r2SCAN+rVV10 on rescaled r2SCAN geometries run on Ir (space group Fm-3m, #225), C–vacancy complex, C next to 5 Ir, including the vacancy's formation, C taken from diamond (remark: not checked against measurements) finished: energy of solution ΔE_sol (ZPE not included) = 3.46 eV
r2SCAN with spin–orbit coupling + Boltzmann transport with a constant mean free path run on La3Ga (space group Pm-3m, #221), r2SCAN structure (remark: not checked against measurements; the lattice has imaginary phonons at 295 K in one or more functionals) finished: transverse orbital magnetoresistance ratio averaged over three axes for field times mean free path of 100 T nm = 1.5 %, transverse orbital magnetoresistance ratio averaged over three axes for field times mean free path of 1000 T nm = 38 %, orbital Δρ/ρ (B ∥ I, three-axis average, Bℓ = 100 T nm) = 1.2 %, orbital Δρ/ρ (B ∥ I, three-axis average, Bℓ = 1000 T nm) = 26 %
r²SCAN run on tantalum-doped R3m InGaZnO4 with a dopant concentration of 3.1×10²¹ cm⁻³ (25% of the zinc sites), crystal with Ga and Zn in separate layers, periodic array of neutral dopants, at the undoped r2SCAN lattice, site symmetry m, no spin-orbit coupling (remark: not checked against measurements; another form is close in energy, and other methods may prefer it) finished: doped-to-undoped band velocity ratio at the Fermi surface, corrected for supercell band folding = 0.96, spectral weight of the band crossing E_F after unfolding = 82 %, Ta character of the band at the Fermi surface = 6.7 %, contribution of the replaced host atom to the band at the Fermi surface before doping = 1.9 %
HSE run on 4H-SiC, aluminum in an interstitial position (Al_i), 4H polytype, charge +3 finished: d(Al–C) for the 4 closest C atoms = 1.88 Å, force constant k of the Al–C stretch (4 nearest C atoms) = 12.8 eV/Å², d(Al–Si) for the 6 closest Si atoms = 2.36 Å, force constant k of the Al–Si stretch (6 nearest Si atoms) = 9.7 eV/Å²
HSE run on monoclinic ZrO2, silicon-for-zirconium substitution (SiZr), net spin 1 μB at charge +1 and 0 μB at charge 0, in a metastable form at charge +1 (remark: the host also self-traps holes; from an extrapolated curve; such barriers missed their lab check, and real ones can be far lower) finished: classical hole capture barrier at charge 0 from the configuration coordinate diagram = 0.05 eV, Marcus hole-capture barrier, q = 0 = 0.07 eV
transition-state theory on rev-vdW-DF2//r2SCAN+rVV10 run on clean W(110) surface, reaction Hf(NMe2)4 → C8H23HfN4* + H* (by C-H scission; Hf(NMe2)4 = tetrakis(dimethylamido)hafnium) at a full inhibitor layer of (dimethylamino)trimethylsilane (bound by SiMe3(NMe2) → SiC5H14N* + ½ H2; 2.0 per nm²), less one molecule per cell,, 1.48 nm² cell, gas at 10 Pa (remark: not checked against measurements; an unconfirmed saddle; with estimated vibrations) finished: log10(net TOF / s⁻¹) at 150 °C, without competing reactions = 4.1, log10(net TOF / s⁻¹) at 250 °C, without competing reactions = 4.1, log10(net TOF / s⁻¹) at 350 °C, without competing reactions = 4.0
ωB97M-V//ωB97X-D3(BJ) run on CF3C⁺ (rearranged) + O + 2e⁻ channel in the electron ionization of gas-phase CF3CO, parent molecule: trifluoroacetyl radical (remark: not checked against measurements) finished: E_th (thermochemical, 0 K) = 16.42 eV
rev-vdW-DF2 run on atomic N adsorbed on Rh(111) precovered with 7.9 NH per nm², 1.01 nm² cell (remark: this method missed its lab check on clean surfaces) finished: ΔE_form (ref. NH3(g) and H2(g)) = 1.54 eV, ΔE_ads relative to the clean surface (positive = weaker adsorption) = 1.19 eV
ωB97M-V//ωB97X-D3(BJ) run on dissociative (e,2e) ionization of gas-phase IrF2(NH2) to NH2⁺ and neutral IrF2 (remark: not checked against measurements) finished: E_th (thermochemical, 0 K) = 13.56 eV
LDA run on wurtzite Al0.75Sc0.25N doped with 12.5% Lu on the cation sites, stress-free, one quasi-random Al30Sc12Lu6N48 cell, uniform polarization reversal through the layered hexagonal structure (remark: the same calculation in r2SCAN+rVV10 missed its lab check; real films switch at far lower fields) finished: theoretical intrinsic coercivity from the steepest slope of the polarization-reversal path, forward = 9.3 MV/cm, intrinsic coercive field for backward switching, from the steepest slope of the energy path = 9.0 MV/cm
rev-vdW-DF2//r2SCAN+rVV10 run on Cl-capped silicon (100)-(2×1) surface, one Cl on each atom of the dimers, reaction Cl* + Si2H6 → SiH3* + SiH3Cl, 1.18 nm² cell (remark: not checked against measurements) finished: overall energy change of reaction from isolated reactants to isolated products = -0.30 eV
HSE06 on r2SCAN geometries run on amorphous form of InGaZnO4, In atom (bonded to 5 O; to 6 O without the defect; 2.19 Å from the defect) at an O vacancy (charge +2; the missing O was bonded to 3 In and 1 Zn; nearest metals Zn at 1.7 Å, In at 2.2 Å, In at 2.3 Å, Ga at 3.1 Å and Ga at 3.3 Å) (remark: such values missed their lab check, which had only other elements; a learned potential made the glass; includes a lasting rearrangement of the glass; the sign means little, as η is near 1) finished: ¹¹⁵In quadrupolar coupling constant C_Q = 245 MHz
r²SCAN run on an extra Li atom in porous organosilicate glass (SiCOH) with two methyl groups to three Si, charge 0, mean over cells (remark: not checked against measurements; the glass is a bond-switching model) finished: diffusion barrier for 10 Å of travel starting at the global-minimum site = 0.44 eV
HSE run on YNiGe3 (space group Cmmm, #65), r2SCAN structure, axes a < c < b finished: mean Fermi velocity v_F = 8.83 ×10⁵ m/s
r2SCAN + a wind-force scattering model run on TiSi (space group Pnma), jump of one host Ti atom into a neighboring Ti vacancy, 3.19 Å jump with fractional vector -0.35, 0.5, 0.26 (remark: this method missed its lab check; may be far off, as the crystal has few carriers; its sign is often wrong in transition metals) finished: K (= Z*_w·ρ, j ∥ jump direction, negative along the electron flow) = -119 μΩ cm, wind effective valence times resistivity, K, for current flow parallel to a (negative sign for a wind force along the electron flow) = -58 μΩ cm, K (= Z*_w·ρ, I ∥ b, negative along the electron flow) = -189 μΩ cm, wind effective valence multiplied by resistivity, K, for current flow parallel to c (negative sign for a wind force along the electron flow) = -177 μΩ cm
r²SCAN run on wurtzite AlN with Mg on 12.5% of the cation sites and Zr on 12.5% of the cation sites, with the dopants confined to every second basal plane, stress-free, Al36Mg6Zr6N48 cell (remark: the same calculation in HSE06 missed its lab check) finished: computed VBM–CBM gap (counting any defect levels) = 2.70 eV
r2SCAN-D4//ωB97X-D3(BJ) run on WO2 + I⁻ channel of DEA to gaseous WO2I (remark: not checked against measurements) finished: E_th (thermochemical, 0 K) = 0.56 eV
r²SCAN run on V_O near the orthorhombic Hf0.5Zr0.5O2(100)/amorphous SiO2 interface, 0.6 Å into the amorphous SiO2 from interface 1, total charge +1, reaction: H in the O vacancy → the vacancy + H on a nearby anion (remark: one path at one site in one model; not checked against measurements) finished: forward activation energy = 2.39 eV, E_a,rev = 0.40 eV, energy of reaction (final minus initial state) = 1.99 eV
RPBE ΔSCF on r2SCAN+rVV10 geometries run on Mo(110) with half a monolayer of O adsorbed at three-fold hollows in a (2×1) pattern, surface O atom (bonded to 3 Mo, and to Hf of the adsorbate; 0.1 Å above the adsorbate-free surface's top heavy atom; one of 2 alike) beside intact adsorbed HfF4, coverage 0.89 per nm² (remark: its lab check passed, but had no case like this) finished: O 1s core-electron binding energy (CEBE) from E_F on a scale anchored to one measured line = 530.65 eV
PBE0-D3(BJ)//ωB97X-D3(BJ) run on removal of one bromine atom from an isolated PbBr2 molecule to leave PbBr (remark: not checked against measurements) finished: bond dissociation energy at 0 K = 2.93 eV
optB88-vdW//rev-vdW-DF2 run on reaction cyclo[CH2CH2CHCHCH]* → CpH* + H* on Ni-terminated δ-Ni2Si(100) (axes b < a < c) (remark: not checked against measurements) finished: energy of reaction with all species adsorbed separately = -0.23 eV
r²SCAN run on amorphous indium zinc oxide with an atomic In:Zn ratio of 1:2, Zn atom (bonded to 4 O at 1.91 to 2.05 Å), defect-free, quenched sample 2 (remark: such values missed their lab check; a learned potential made the glass) finished: zinc-67 quadrupolar coupling C_Q = 39.7 MHz, EFG asymmetry parameter η = 0.19
scalar-relativistic CCSD(T) run on vanadium–lutetium neutral-atom pair in isolation, lowest electronic state found, relative to the separate atoms (remark: not checked against measurements) finished: interatomic potential at 1.4 Å = 17.73 eV, interatomic potential at 1.5 Å = 10.51 eV, interatomic potential at 1.6 Å = 6.105 eV, interatomic potential at 2 Å = 0.330 eV, interatomic potential at 2.2 Å = -0.738 eV
LAK on r2SCAN geometries run on amorphous 1:2:1 indium-gallium-zinc oxide, In atom (bonded to 5 O; 3.85 Å from the defect) at an O vacancy holding one H (charge +1; as H on metal; the missing O was bonded to 1 In, 2 Ga and 1 Zn; nearest metals Ga at 1.8 Å, Ga at 2.1 Å, In at 2.2 Å, Zn at 2.4 Å and Zn at 3.6 Å) (remark: such values missed their lab check, which had only other elements; a learned potential made the glass) finished: ¹¹⁵In quadrupolar coupling constant C_Q = 240 MHz
LAK on r2SCAN geometries run on amorphous 1:3:6 indium-gallium-zinc oxide, O atom (bonded to 1 In, 1 Ga and 1 Zn; 2.32 Å from the defect) at an O vacancy (charge +2; the missing O was bonded to 2 Ga and 1 Zn; nearest metals Ga at 1.8 Å, Zn at 2.0 Å, Ga at 2.7 Å, Zn at 3.0 Å and Zn at 3.5 Å) (remark: such values missed their lab check; a learned potential made the glass; includes a lasting rearrangement of the glass) finished: oxygen-17 quadrupolar coupling C_Q = 4.51 MHz
CCSD(T)//PBE0-D3(BJ) run on the gas-phase reaction Hf(MeCp)2Me(OMe) + H2O → Hf(MeCp)2(OH)(OMe) + CH4 (remark: not checked against measurements) finished: ΔrH(298 K) = -146.7 kJ mol⁻¹
ωB97M-V without VV10//ωB97X-D3(BJ) run on gaseous BMe3(PH3), name: trimethyl(phosphine)boron (remark: not checked against measurements) finished: isotropic static electronic polarizability = 12.7 Å3
RPBE//PBE0-D3(BJ) run on gas-phase reaction Ti(N(CH3)2)4 → Ti(CH3NCH2)(N(CH3)2)2 + HN(CH3)2 (remark: not checked against measurements) finished: heat of reaction, ΔH, at 298 K = 155.3 kJ mol⁻¹
ωB97X-D3(BJ) run on gaseous RhH(C2H4)CpCl finished: molecular dipole moment = 5.51 D
r2SCAN+rVV10 run on clean Ru(0001) surface, reaction HfCl4 → HfCl3* + Cl* at a full inhibitor layer of iodoethane (bound by EtI → C2H4* + I* + ½ H2; 2.5 per nm²), 1.57 nm² cell (remark: not checked against measurements; an unconfirmed saddle; the inhibitors move aside, over an unknown barrier) finished: transition-state level, with the zero of energy at the separated reactants = 0.35 eV, transition-state energy relative to the adsorbed state = 0.93 eV, change in transition-state energy due to the inhibitor (inhibited − uninhibited, most favorable site on each) = 3.17 eV
r2SCAN+rVV10 run on antipolar orthorhombic (Pbca) HfO2 with Gd on 3.12% of the cation sites and F on 1.56% of the anion sites, stress-free, one quasi-random Hf31GdO63F cell (remark: not checked against measurements) finished: shortest axis of the pseudocubic unit cell = 5.004 Å, middle pseudocubic lattice parameter = 5.063 Å, max(a_pc, b_pc, c_pc) = 5.230 Å
PBE0-D3(BJ) run on gaseous Ni(guan)2, guan: N,N'-diisopropyl-2-dimethylamidoguanidinato (remark: a ground state's spin is unsure) finished: dipole moment μ = 0.00 D, E_HOMO = -5.24 eV, computed HOMO-LUMO energy gap = 5.00 eV, zero-point energy (ZPE) = 1526.4 kJ mol⁻¹, S°(298 K) = 802 J/(mol K), harmonic wavenumber of the most intense infrared absorption = 1565 cm⁻¹